DFT results

According to optB86b-vdW, carbon diselenide (P42/mnm) has a calculated smallest direct gap of 2.402 eV.